First-principles data

At the r2SCAN level, Sr2Mg3Si4 (space group C2/m) shows a volume of 22.7 Å³/atom. At the r2SCAN level, TaMnSi2 (space group Immm) shows a volume of 13.3 Å³/atom. At the r2SCAN+rVV10 level, K3P2 (space group C2/c) shows a volume of 29.3 Å³/atom. According to r2SCAN+rVV10, Rb2PdSe16 (space group P-4b2) has a volume of 29.1 Å³/atom. According to r2SCAN, LaNi6As4 (space group P-6m2) has a volume of 14.2 Å³/atom. At the r2SCAN level, ErFe4Ge2 (space group P42/mnm) shows a volume of 15.0 Å³/atom. At the r2SCAN level, La2ScRh3Ge4 (space group P-4m2) shows a volume of 19.8 Å³/atom. According to r2SCAN, BaNb5O13 (space group Pbcm) has a volume of 13.5 Å³/atom. At the r2SCAN+rVV10 level, Rb2PtH2 (space group R-3m) shows a volume of 27.5 Å³/atom. At the r2SCAN level, V3MnFe2 (space group P4/mmm) shows a volume of 13.1 Å³/atom. At the r2SCAN level, Sc2Ni2Ga (space group Cmmm) shows a volume of 16.0 Å³/atom. At the r2SCAN+rVV10 level, PtH2I6 (space group C2/c) shows a volume of 33.5 Å³/atom. According to r2SCAN+rVV10, KAlTe2 (space group C2/c) has a volume of 35.1 Å³/atom. According to r2SCAN+rVV10, Ag2AuInBr6 (space group R3) has a volume of 27.1 Å³/atom. At the r2SCAN+rVV10 level, Ag3PdBr6Cl2 (space group C2/m) shows a volume of 25.4 Å³/atom. At the r2SCAN level, BaMgCu2Si2 (space group P-3m1) shows a volume of 19.5 Å³/atom. At the r2SCAN level, SrIn2Ge (space group P4/mmm) shows a volume of 26.1 Å³/atom. According to r2SCAN, Li2Sc2PaSe6 (space group C2/m) has a volume of 23.9 Å³/atom. According to r2SCAN, Ta6Rh5Pd (space group Immm) has a volume of 15.7 Å³/atom. According to r2SCAN+rVV10, CrNb2Se6 (space group P-1) has a volume of 22.7 Å³/atom. At the r2SCAN level, Sc10Ge3Si3 (space group P-62m) shows a volume of 19.9 Å³/atom. At the r2SCAN level, In5Ga2Sn2 (space group C2/m) shows a volume of 26.1 Å³/atom. At the r2SCAN level, Y4PdZn (space group F-43m) shows a volume of 25.8 Å³/atom. At the r2SCAN level, Li4BiRhO6 (space group C2) shows a volume of 10.0 Å³/atom.